Calculated properties

According to HSE, orthorhombic In3P2N (space group Imm2, No. 44) has a calculated direct band gap of 0.241 eV.
According to DD-r2SCANH, triclinic CuAg3Si2Se6 (space group P1, No. 1) (P = 1.5 GPa) has a calculated direct band gap of 1.990 eV.
At the GGA-PBEsol level, tetragonal YSbO2F2 (space group P-4m2, No. 115) shows a calculated direct band gap of 2.501 eV.
According to HSE, HgZn3STe3 (space group P3m1) (+1.6% biaxial strain in the (10-10) plane) has a calculated direct band gap of 0.405 eV, an energy difference ΔE with respect to the unstrained lattice of 3.989 meV per atom and a direction-averaged in-plane stress σip (positive for tension) of 1.409 GPa.